Simulation summary

HSE06+D3(BJ) run on InGaSe2I2 (space group Cm, No. 8), -0.75% (010) biaxial strain finished: volume = 30.9 Å³ per atom